- Ti diffusion along the Ir(111)/O-terminated α-quartz SiO2(0001) coincidence interface, 13:4 coincidence cell, rotation angle 13.9°, SiO2 strained by -0.4% and -0.4%: RPBE (remark: the same calculation in r2SCAN missed its lab check; an idealized interface) activation energy for diffusion along [-101] (including any defect formation energy) 1.87 eV, activation energy for diffusion along [1-21] (including any defect formation energy) 1.87 eV, activation energy in the easiest direction minus the bulk value -2.29 eV, difference between grain-boundary and bulk activation energies plus segregation energy (lowest-barrier direction) -4.65 eV
- beta-silicon nitride (space group P63/m), complex formed by Hf at the Si position and C at the Si position, charge +1, spin 1/2, about C1 symmetry, nucleus: Si with 4 N at 1.73 to 1.74 Å, 1.73 Å from the atom with the most spin: DFT-HSE06 (remark: the isotropic part lacks core polarization) smallest-magnitude principal value of the ²⁹Si hyperfine tensor 28.3 MHz, ²⁹Si A-tensor principal component of second-largest magnitude 29.5 MHz, ²⁹Si principal hyperfine coupling constant of largest magnitude 30.9 MHz
- zinc blende aluminum arsenide, interstitial H atom, net magnetization 0 μB (q = +1), 1 μB (q = 0): HISS (remark: one charge is never the lowest (negative U); one vibration describes it poorly; such barriers missed their lab check, and real ones can be far lower) classical hole-capture energy barrier from the crossing of the configuration-coordinate curves, initial charge 0 0.00 eV
- bare (010) face of beta-Ga2O3, C atom (in C4H10AlO; bonded to H, O and 2 C) of reacted AlMe2(OiPr) (split into C4H10AlO (on Ga and O) and CH3 (on Ga)), adsorption density 0.73 nm⁻²: HSE06 ΔSCF on r2SCAN+rVV10 geometries (remark: not checked against measurements; the surface is metastable, as it has a lower form; other products may be lower) chemical shift of the C 1s binding energy against C with H, O and 2 C neighbours in a free dimethylaluminium isopropoxide (DMAI) molecule 0.02 eV
- SiHCl3 adsorbed on Si-terminated Mo3Si(110) precovered with 11.8 N per nm², 1.35 nm² cell: rev-vdW-DF2 (remark: this method missed its lab check on clean surfaces; the surface itself rearranges; the layer rearranges into a lower form than its reference; may include a further rebuilding of the surface) ΔE_ads (negative for stable adsorption) -0.47 eV
- bare (0001)-oriented titanium surface, surface Ti atom (bonded to H and 9 Ti, and to C and Si of the adsorbate; 0.3 Å below the adsorbate-free surface's top heavy atom; one of 2 alike) beside reacted SiMe3Cl (split into C3H7Si (on Ti), 2 × H (on Ti) and Cl (on Ti)), adsorption density 0.84 nm⁻²: r2SCAN on r2SCAN+rVV10 geometries (remark: other products may be lower) Q_Bader of Ti (ground state) 0.11 e, Ti Bader charge (core-hole state, incl. hole charge) -0.49 e
- W5Si3 (space group I4/mcm), W5Si3-type structure, in shear on (110) along [001], other stresses relaxed: DFT-r2SCAN shear stress (true) at 21% applied shear strain 15.6 GPa, shear stress (true) at 24.5% applied shear strain 16.7 GPa, shear stress (true) at 25.5% applied shear strain 16.8 GPa, shear stress (true) at 26.2% applied shear strain 16.8 GPa, shear stress (true) at 27.1% applied shear strain 16.5 GPa, shear stress (true) at 28% applied shear strain -0.93 GPa
- OH-terminated α-cristobalite SiO2(101), 4.9 single SiOH/nm², reaction O-SbBr2* + H2O → O-SbBr(OH)* + HBr (co-reactant's ligand exchange; following O-H* + SbBr3 → O-SbBr2* + HBr; the grafted Sb is bonded to one O of the surface), cell cross-section 1.63 nm² parallel to the surface: transition-state theory on HSE06-D3(BJ)//r2SCAN+rVV10 (remark: r2SCAN+rVV10 missed its lab check on barriers; a barrierless path may exist; a lower path may exist; the products lie above the transition state) log10(k/s⁻¹) from the adsorbed state at 300 °C 4.6, log10(k/s⁻¹) from the adsorbed state at 400 °C 5.6
- clean (0001) face of Al2O3 in the alpha phase, surface O atom (bonded to 5 Al; 2.2 Å below the adsorbate-free surface's top heavy atom; one of 2 alike) beside the adsorbed product of the step SiH3* → SiH2* + H* (earlier: SiH3(NiPr2) dissociates at its bond to NiPr2), adsorption density 0.73 nm⁻²: r2SCAN ΔSCF on r2SCAN+rVV10 geometries (remark: its lab check passed, but had no case like this; the product may have lower forms) EB(O 1s) (adsorbate-free surface E_vac = 0, calibrated to one experimental line) 535.63 eV, O 1s binding energy shift relative to the substrate peak 0.29 eV, O 1s CLS in the initial-state approximation, relative to the substrate peak 0.34 eV, screening component of the substrate-referenced oxygen 1s binding-energy shift -0.05 eV
- ScAl7N8 (space group Cm), Bi on Al's site, an ordered alloy, on the 2a site with 4 N neighbours at a mean 1.91 Å, with the pure elements as reservoirs: DFT-HSE06 (remark: not checked against measurements) defect formation energy with EF halfway between the VBM and CBM 6.84 eV, energetically most favorable charge state, Fermi level halfway between VBM and CBM 0.00 e, energy of formation for net charge +2 with the electron chemical potential at the VBM 2.72 eV, energy of formation for net charge +1 with the electron chemical potential at the VBM 4.53 eV, energy of formation for net charge 0 with the electron chemical potential at the VBM 6.84 eV, energy of formation for net charge -1 with the electron chemical potential at the VBM 11.12 eV
- monoclinic hafnium oxide, complex formed by an O vacancy and La at the Hf position, most stable geometry for each charge state: DFT-r2SCAN (remark: not checked against measurements) E(0/-1) - E_VBM 3.88 eV, pressure dependence of the (0/-1) level above EV, d(ET − EV)/dP 13 meV/GPa, pressure coefficient of the (0/-1) transition level relative to the conduction band, as depth below the CBM -8 meV/GPa
- a 6-layer stack of WS2 in AbA BcB CaC BcB AbA BcB stacking, sites lettered from the bottom, anions in capitals: DFT (LDA) (remark: not checked against measurements) vacuum-aligned VBM (upper-side vacuum) -5.242 eV, conduction-band minimum (CBM) measured from the upper-surface vacuum level -4.331 eV